DFT results

rhombohedral Bi2SeS2 [R-3m] by rev-vdW-DF2 → enthalpy of formation -0.38 eV/atom
orthorhombic Ag4Au3 [Immm] by revTPSS → enthalpy of formation -0.06 eV/atom
AgIn2AsSe2 [I-4m2] by r²SCAN → enthalpy of formation -0.48 eV/atom
monoclinic CuAuS3 [C2/c] by r²SCAN → enthalpy of formation 0.01 eV/atom
orthorhombic Y4BSe3 [Cmmm] by r²SCAN → enthalpy of formation -1.70 eV/atom
tetragonal NbSiO4 [I41/amd] by HSE06 → enthalpy of formation -2.69 eV/atom
triclinic LuMoO4 [P-1] by r²SCAN → enthalpy of formation -2.83 eV/atom
Sr2Cu(BO3)2 [P21/c] by r²SCAN+U → enthalpy of formation -2.70 eV/atom
triclinic MnCr2O8 [P-1] by r²SCAN+U → enthalpy of formation -1.59 eV/atom
monoclinic YCuW2O8 [P2/c] by HSE06 → enthalpy of formation -2.29 eV/atom
orthorhombic CsDyCdTe3 [Cmcm] by r²SCAN+rVV10 → enthalpy of formation -1.30 eV/atom
orthorhombic Pt3Sb2 [Ibam] by optB86b-vdW → enthalpy of formation -0.32 eV/atom
monoclinic GaSbO3 [P21/c] by HSE06 → enthalpy of formation -1.56 eV/atom
rhombohedral Bi6SeO12 [R-3] by r²SCAN+rVV10 → enthalpy of formation -1.18 eV/atom
hexagonal Ti2MoB6 [P6/mmm] by r²SCAN → enthalpy of formation -0.87 eV/atom
cubic Zr2MoPd [Fm-3m] by r²SCAN → enthalpy of formation -0.35 eV/atom
rhombohedral Sc3InS6 [R3] by r²SCAN → enthalpy of formation -1.80 eV/atom
monoclinic BaWN3 [P21/c] by r²SCAN → enthalpy of formation -0.79 eV/atom
rhombohedral Ca3Sc4O9 [R32] by r²SCAN → enthalpy of formation -3.55 eV/atom
orthorhombic BaMg4Pd [Pmma] by r²SCAN → enthalpy of formation -0.31 eV/atom
Mn3Al2O8 [C2/m] by r²SCAN+U → enthalpy of formation -2.38 eV/atom
cubic germanium(IV) sulfide (GeS2) [Pa-3] by r²SCAN+rVV10 → enthalpy of formation 0.02 eV/atom [observed: GeS2 (phase not stated): formation enthalpy = -125.4 kJ/mol (298 K)]
tetragonal CuAl3As2Se2 [P-4m2] by r²SCAN+rVV10 → enthalpy of formation -0.66 eV/atom
orthorhombic ordered Mg0.4Cd0.6Se [Cmc21] by r²SCAN → enthalpy of formation -1.05 eV/atom
monoclinic Ca2YNbO6 [P21/c] by r²SCAN → enthalpy of formation -3.39 eV/atom
monoclinic Ag3SnP7 [P21/m] by r²SCAN → enthalpy of formation -0.09 eV/atom
rhombohedral PbGa3O6 [R-3] by r²SCAN → enthalpy of formation -1.53 eV/atom
orthorhombic Y2PdGe [Amm2] by r²SCAN → enthalpy of formation -0.97 eV/atom
hexagonal NaLi2Pb3 [P6/mmm] by r²SCAN → enthalpy of formation -0.20 eV/atom
hexagonal PrMg5 [P6/mmm] by r²SCAN → enthalpy of formation -0.06 eV/atom
orthorhombic MnFe2Sn3 [Cmmm] by r²SCAN → enthalpy of formation 0.03 eV/atom
orthorhombic ordered Ba0.5Ca0.5ZrO3 [Imm2] by r²SCAN → enthalpy of formation -3.55 eV/atom